First-principles data

Formula  Case  Method  Remark  NQCC C_Q for Ga-71 [MHz]
amorphous InGaZnO4  Ga atom (bonded to 4 O; 2.96 Å from the defect) at interstitial H (charge -1; as H on metal; nearest metals Zn at 1.6 Å, In at 1.9 Å, Zn at 2.6 Å, Ga at 3.0 Å and In at 3.3 Å)  HSE06 on r²SCAN geometries  such values missed their lab check; a learned potential made the glass; usually not the lowest form at this charge  16.1